Computed values

bixbyite indium(III) oxide [Ia-3], Zn-for-In substitution complexed with an Al-for-In substitution, charge 0, spin 1/2, on the In site with 6 O at a mean 2.18 Å and the In site with 6 O at a mean 2.19 Å, about C1 symmetry, nucleus: In with 6 O at 2.13 to 2.35 Å, 2.35 Å from the atom with the most spin | HSE (remark: a lower, rearranged state exists) | indium-115 quadrupole coupling constant eQV_zz/h: 193 MHz | EFG asymmetry parameter η: 0.83 | atomic spin population (Voronoi partitioning): -0.005 electrons | site-projected net spin of s character (PAW sphere): -0.002 electrons | p contribution to the site's PAW-sphere spin magnetisation: -0.004 electrons | d-orbital spin population in the atom's PAW sphere: -0.001 electrons